DFT results

[r2SCAN meta-GGA] InGaZnO4 (space group P2/m), Al_Zn–F_i, Ga and Zn ordered in rows, charge 0, atom: O with 1 Al at 1.79 Å, 1 Ga at 1.79 Å, 1 Zn at 2.10 Å and 1 F at 2.30 Å, 1.8 Å from the defect: Bader charge of O (ground state) = -1.42 e, change in the Bader charge of O (from the perfect crystal) = -0.12 e
[r2SCAN+rVV10] single Ag atom on free-standing graphene with a mono-H-terminated divacancy (4 rim atoms, one H each), at the transition state for passing through: distance from the sheet's mid-plane = 0.00 Å, Bader charge of Ag = 0.57 e, shortest Ag-C distance = 2.25 Å, deformation energy of the sheet = 2.19 eV
[HSE06 on r2SCAN geometries] amorphous In-Ga mixed oxide with a molar In-to-Ga ratio of 3:1, O atom (bonded to 2 In and 1 Ga; 3.59 Å from the defect) at interstitial H (charge -1; as H on metal; nearest metals In at 1.8 Å, In at 2.2 Å, In at 2.5 Å, In at 3.0 Å and In at 3.1 Å) (remark: such values missed their lab check; a learned potential made the glass; usually not the lowest form at this charge): quadrupole coupling C_Q of ¹⁷O = 6.02 MHz
[RPBE//r2SCAN+rVV10] hydroxylated anatase TiO2(001) with 4.7 terminal OH/nm², reaction O-H* + O-Ti(NMe2)3* → (O)2Ti(NMe2)2* + HNMe2 (later ligand exchange; following O-H* + Ti(NMe2)4 → O-Ti(NMe2)3* + HNMe2; the grafted Ti is bonded to one O of the surface), 1.28 nm² cell (remark: r2SCAN+rVV10 missed its lab check on barriers; may be largely strain): activation barrier (from an intermediate) = 0.12 eV, reverse barrier (from the adsorbed products) = 0.03 eV, overall barrier (largest rise from any state to a later one, desorption included) = 0.12 eV
[PBE0-D3(BJ)] gas-phase reaction Sn(NH2)3(NMe2) → Sn(NH2)3 + NMe2 (remark: not checked against measurements): bond dissociation enthalpy at 298 K = 227.1 kJ/mol, reaction entropy at 298 K and 1 bar = 186 J/(mol K)
[PBEsol ΔSCF on r2SCAN+rVV10 geometries] clean α-Al2O3(0001), surface Al atom (bonded to 3 O, and to O of the adsorbate; 0.5 Å above the adsorbate-free surface's top heavy atom) beside intact adsorbed CO2, coverage 0.73 per nm² (remark: its calibration, in a metal, may not carry over): core-level Al 2p3/2 binding energy (from the vacuum level of the adsorbate-free surface, calibrated to one measured line) = 79.48 eV
[r2SCAN+rVV10] monoclinic (P21/c) HfO2 with Pr on 6.25% of the cation sites and compensating vacancies on 1.56% of the O sites, stress-free, one quasi-random Hf30Pr2O63 cell: monoclinic angle = 98.8 degrees, volume per cation site = 34.75 Å³
[transition-state theory on r2SCAN+rVV10] HfSiO4 in the amorphous state, reaction Hf-O + NH3 → Hf-NH2 + H-O of one molecule with one Hf-O bond, at one 2.11 Å bond picked as typical, with the attacked Hf bonded to 6 O, and the leaving O to 1 Si and 2 Hf at angles of 92° and 135° to the bond (remark: not checked against measurements; a learned potential made the glass; other bonds change too; the search is unsure in glasses with a metal; the attacked bond doesn't fully break; no tunnelling or back reaction): log10 of the rate constant in s⁻¹ (once the molecule is beside the bond, 400 °C) = -0.7, log10 of the rate per bond in s⁻¹ (in equilibrium with the gas at 1 bar, 400 °C) = -7.1, log10 of the rate constant in s⁻¹ (once the molecule is beside the bond, 900 °C) = 5.3, log10 of the rate per bond in s⁻¹ (in equilibrium with the gas at 1 bar, 900 °C) = -1.9
[rev-vdW-DF2] SiCl(CH3)3 adsorbed on Ni(111): shortest bond from adsorbate Cl to surface Ni = 2.44 Å, longest C-Si bond length within the adsorbate = 1.87 Å, Si-Cl bond length within the adsorbate = 2.15 Å
[r2SCAN+rVV10] bulk ZrF4 (space group C2/c), etch reaction ZrF4(s) + 2 H(Me2amd)(g) → ZrF2(Me2amd)2(g) + 2 HF(g) (Me2amd = N,N'-dimethylacetamidinate): overall reaction energy per atom removed = 3.42 eV
[PBE0-D3(BJ)//ωB97X-D3(BJ)] gas-phase dissociative ionization e⁻ + Au(PMe3) → Au⁺ + PMe3 + 2 e⁻ (remark: not checked against measurements): thermochemical threshold energy at 0 K = 10.73 eV
[DD-RSH-CAM] 4H-SiC, point defect Cu_C, on the 2a site with 4 Si neighbours at a mean 1.89 Å (remark: a further charge may be stable; this method missed its lab check): highest stable charge = 3 e